First-principles data

At the PBEsol level, Ga2O3 (space group C2/c) shows a mean distance from the Ga site to its 5 nearest neighbours of 1.949 Å.